DFT results

Sn2In3Pd4 (space group C2/m) / GGA-PBEsol / mass per unit volume 9.519 g/cc / avg. NN distance rNN 2.692 angstrom / lattice constant a 9.268 angstrom / unit cell dimension b 4.230 angstrom / lattice parameter c 9.142 angstrom / interaxial angle β in the conventional cell 101.2 deg
Pb2CdSnTe4 (space group I4/mmm) / r²SCAN / mass per unit volume 7.368 g/cc / avg. NN distance rNN 3.133 angstrom / lattice constant a 6.404 angstrom / lattice parameter c 25.41 angstrom
FeHf3Sc2 (space group P6_3/mmc) / GGA-PBEsol / mass per unit volume 9.352 g/cc / avg. NN distance rNN 2.663 angstrom / lattice constant a 6.001 angstrom / lattice parameter c 7.757 angstrom / average of the 6 shortest interatomic distances from the Hf site 2.849 angstrom
W6Ta (space group C2/m) / r²SCAN / mass per unit volume 18.79 g/cc / avg. NN distance rNN 2.735 angstrom / lattice constant a 18.32 angstrom / unit cell dimension b 4.507 angstrom / lattice parameter c 2.762 angstrom / interaxial angle β in the conventional cell 95.75 deg
Zn2CuRu (space group R-3m) / r²SCAN / mass per unit volume 9.309 g/cc / avg. NN distance rNN 2.592 angstrom / lattice constant a 2.693 angstrom / lattice parameter c 25.17 angstrom / minimum distance from Ru to any other atom 2.649 angstrom
Ta2Co2AlBi (space group I-42d) / HSE / mass per unit volume 11.87 g/cc / avg. NN distance rNN 2.465 angstrom / lattice constant a 5.853 angstrom / lattice parameter c 11.69 angstrom / average of the 4 shortest interatomic distances from the Bi site 2.577 angstrom
NbBaAs2O8 (space group P-3m1) / r²SCAN / mass per unit volume 4.356 g/cc / avg. NN distance rNN 1.817 angstrom / lattice constant a 5.530 angstrom / lattice parameter c 7.313 angstrom / average of the 4 shortest interatomic distances from the As site 1.700 angstrom
GaBNSb (space group P3m1) / r2SCAN+rVV10 / mass per unit volume 5.836 g/cc / avg. NN distance rNN 1.993 angstrom / lattice constant a 3.259 angstrom / lattice parameter c 20.07 angstrom / average Ga-site bond length (first coordination sphere) 2.800 angstrom
InAl4N2Sb3 (space group R3m) / r²SCAN / mass per unit volume 4.622 g/cc / avg. NN distance rNN 2.238 angstrom / lattice constant a 3.935 angstrom / lattice parameter c 49.51 angstrom / average of the 4 shortest interatomic distances from the Sb site 2.611 angstrom
MoHf4Si3 (space group I4/mcm) / r²SCAN / mass per unit volume 10.80 g/cc / avg. NN distance rNN 2.660 angstrom / lattice constant a 10.29 angstrom / lattice parameter c 5.188 angstrom / average of the 15 shortest interatomic distances from the Hf site 3.066 angstrom
Hf2ZnSnO6 (space group R3) / r2SCAN+rVV10 / mass per unit volume 6.756 g/cc / avg. NN distance rNN 2.019 angstrom / lattice constant a 5.419 angstrom / average of the 6 shortest interatomic distances from the Hf site 2.077 angstrom
CuZn3Au12 (space group Im-3m), ε_biax = +2.4% in the (001) plane / r²SCAN / mass per unit volume 16.33 g/cc / avg. NN distance rNN 2.826 angstrom / minimum distance from Cu to its nearest neighbors 2.850 angstrom / longest Cu–X distance (X = first-shell neighbor) 2.886 angstrom / out-of-plane strain ε⊥ for the (001) orientation -4.023 %
iridium monophosphide (space group Pnma) / r²SCAN / mass per unit volume 12.81 g/cc / avg. NN distance rNN 2.318 angstrom / lattice constant a 5.562 angstrom / unit cell dimension b 3.627 angstrom / lattice parameter c 5.735 angstrom / average of the 6 shortest interatomic distances from the Ir site 2.488 angstrom
AlGaY2N4 (space group C2/m) / r²SCAN / mass per unit volume 5.870 g/cc / avg. NN distance rNN 2.211 angstrom / lattice constant a 10.44 angstrom / unit cell dimension b 3.245 angstrom / lattice parameter c 5.615 angstrom / interaxial angle β in the conventional cell 100.5 deg
lithium hexafluorostannate (space group P312) / r²SCAN / mass per unit volume 4.091 g/cc / avg. NN distance rNN 1.996 angstrom / lattice constant a 5.087 angstrom / lattice parameter c 4.467 angstrom / average of the 6 shortest interatomic distances from the Sn site 1.983 angstrom
lanthanum indate (space group Pm-3m) / HSE / mass per unit volume 7.111 g/cc / avg. NN distance rNN 2.236 angstrom / lattice constant a 4.130 angstrom / average of the 6 shortest interatomic distances from the In site 2.065 angstrom